DFT results

Q: What does the study of a defect (r²SCAN, against HSE06's band edges) give for a hydrogen interstitial defect in Ag6O8SSi (I41/amd, tetragonal)?
A: The defect formation energy for a midgap Fermi level, minimized over the allowed atomic chemical potentials is 1.11 eV.

Task: estimate the the study of a defect (r²SCAN+rVV10, against HSE06's band edges) result for germanium substituting for arsenic in magnesium zinc tin arsenide (MgZnSn2As4) (I-4, tetragonal).
Answer: defect formation energy for a midgap Fermi level, minimized over the allowed atomic chemical potentials 1.17 eV

Q: What does the study of a defect (r²SCAN+rVV10, against HSE06's band edges) give for Tl on Cd's site in Mg3CdSe4 (P-43m)?
A: The defect formation energy for a midgap Fermi level, minimized over the allowed atomic chemical potentials is 0.46 eV.

Q: What does the study of a defect (r²SCAN, against HSE06's band edges) give for Fe on Al's site in AgHg2AlS4 (I-42m)?
A: The defect formation energy for a midgap Fermi level, minimized over the allowed atomic chemical potentials is 0.27 eV.

Q: What does the study of a defect (r²SCAN+rVV10, against HSE06's band edges) give for an iron interstitial defect in silver cadmium aluminum telluride (AgCd2AlTe4) (I-42m, tetragonal)?
A: The defect formation energy for a midgap Fermi level, minimized over the allowed atomic chemical potentials is 2.18 eV and the ΔE_f of the interstitial (E_F at mid-gap, μ of the pure element) is 2.18 eV.

Task: estimate the the study of a defect (r²SCAN, against HSE06's band edges) result for a hydrogen interstitial defect in silver zinc indium sulfide (Ag2ZnIn2S5) (Cm, monoclinic).
Answer: defect formation energy for a midgap Fermi level, minimized over the allowed atomic chemical potentials 0.93 eV

Task: estimate the the study of a defect (r²SCAN, against HSE06's band edges) result for Zn on Al's site in InAlN2 (Pna21).
Answer: defect formation energy for a midgap Fermi level, minimized over the allowed atomic chemical potentials 1.60 eV and defect formation energy at mid-gap on the lowest-energy site under the most favorable growth conditions 1.60 eV

Task: estimate the the study of a defect (r²SCAN, against HSE06's band edges) result for vanadium substituting for aluminum in ordered Ga0.75Al0.25P (P-43m, cubic).
Answer: defect formation energy for a midgap Fermi level, minimized over the allowed atomic chemical potentials 1.52 eV